When F at a subsurface interstitial site of the Al/Ru-terminated RuAl(110) surface (weakest-bound F at 10.5 atoms/nm² (8/cell), most stable site at 2.15–4.3 Å depth, others still adsorbed) is calculated with r²SCAN+rVV10 on rescaled rev-vdW-DF2 geometries (remark: the same calculation in rev-vdW-DF2 missed its lab check on pure metals; the slab may have a lower magnetic state; metastable, as a structure with a displaced host atom lies over 1 eV lower; reference state: metastable, as a structure with a displaced host atom lies over 1 eV lower), the energy with respect to surface-adsorbed F is 3.54 eV.
We ran BEEF-vdW on rescaled rev-vdW-DF2 geometries on subsurface interstitial F under the Al/Co-terminated CoAl(110) surface (the most weakly bound atom of an adsorbed layer of 4.4 F atoms/nm² (3 per cell), with the others left on the surface, most stable site up to 2.15 Å deep) (remark: the same calculation in rev-vdW-DF2 missed its lab check on pure metals) and found that its energy with respect to surface-adsorbed F is 4.49 eV.
We ran rev-vdW-DF2 on interstitial fluorine beneath the stepped Mo(321) surface (10.8 F/nm² adlayer (6 per cell), weakest-bound atom placed in its most stable position at most 2.15 Å beneath the surface, all others adsorbed) (remark: this method missed its lab check on pure metals) and found that its energy with respect to surface-adsorbed F is 4.73 eV.
When F at a subsurface interstitial site of Si-terminated PtSi(011) (axis convention b < a < c, 10.1 F atoms per nm² (8 per cell), most weakly bound atom in the most stable site within the top 2.37 Å below the surface, other atoms of the layer left on the surface) is calculated with rev-vdW-DF2 (remark: this method missed its lab check on pure metals; the layer reconstructs the surface, and other reconstructions may be lower; metastable, as a structure with a displaced host atom lies lower; reference state: metastable, as a structure with a displaced host atom lies lower), the energy with respect to surface-adsorbed F is 2.92 eV.